Q: What does HSE06 give for trigonal BaPaNbO$_{6}$ (P$\bar{3}$1c)?
A: The calculated E$_{g}$^dir is 5.05 eV, the calculated band gap including spin-orbit coupling is 4.70 eV and the calculated minimum vertical band gap in the presence of SOC is 4.75 eV.